Computed values

CsRbCa2AsSb [P4mm]
functional: r2SCAN meta-GGA
highest zone-centre vibration of the computed cell: 237.2 cm⁻¹
energy of mixing from Cs2Ca2AsSb and Rb2Ca2AsSb in the P4mm structure: 3.181 meV/atom

HfInTiZn [No. 99], -1.2% biaxial strain parallel to (001)
functional: r2SCAN meta-GGA
lattice constant a: 2.953 Å
lattice constant c: 8.315 Å
density: 9.313 g/cm³
mean distance to the nearest neighbour: 2.829 Å
shortest distance from Ti to its first shell of neighbours: 2.747 Å
longest distance from Ti to its first shell of neighbours: 3.028 Å

Pb2SSe2Sn [No. 164]
functional: r2SCAN meta-GGA
energy of formation: -0.58 eV per atom

Pd3S2Sn2 [No. 166]
functional: DFT (PBEsol)
energy of formation: -0.49 eV per atom

B19 TiNi [Pmma]
functional: r2SCAN+rVV10
density of states within about 0.2 eV of the Fermi level: 0.855 states/eV per atom
mean Fermi velocity: 3.004 10⁵ m/s

GeO8Si3 [No. 1]
functional: HSE06 hybrid DFT
remark: doubtful: two programs disagree under PBEsol
mean distance to the nearest neighbour: 1.621 Å
mean distance from Ge to its 4 nearest neighbours: 1.729 Å

GeHfO8Ti2 [No. 12]
functional: DFT (PBEsol)
volume: 10.6 Å³ per atom

CdHgS2 [P-4m2]
functional: r2SCAN meta-GGA
volume: 25.7 Å³ per atom